First-principles data

PBE run on AgAu3As4O12 in No. 5 finished: mean electron effective mass = 0.72 electron masses
PBEsol run on B2Nb2S7O in No. 8 (remark: doubtful: the gap is so narrow that the bands may be inverted) finished: mean electron effective mass = 0.56 electron masses
PBEsol run on Mg4TeSSe2 in No. 10 finished: mean electron effective mass = 0.26 electron masses
r2SCAN run on InScGa2O6 in No. 146 finished: mean electron effective mass = 0.32 electron masses
PBEsol run on Ga2AlPAs2 in I-4m2 finished: mean electron effective mass = 0.08 electron masses
mBJ run on NaLiN2O6 in No. 148 (remark: doubtful) finished: mean electron effective mass = 5.77 electron masses
rev-vdW-DF2 run on Ge2SSe in Pmc21, sheet, 2 layers (remark: doubtful) finished: mean electron effective mass = 1.70 electron masses
PBE+D3(BJ) run on In2TeSe in No. 160, ultrathin sheet, 3L finished: mean electron effective mass = 0.13 electron masses
r²SCAN+D3(BJ) run on BiSbSe2Te in No. 160, ultrathin sheet, 2L finished: mean electron effective mass = 0.11 electron masses
PBEsol+U run on BaSrZnTeO6 in No. 216 finished: mean electron effective mass = 0.22 electron masses
PBE+D3(BJ) run on Cd2BrCl3 in No. 42 finished: mean electron effective mass = 0.36 electron masses
PBEsol run on KNaTaNbO6 in No. 47 finished: mean electron effective mass = 0.39 electron masses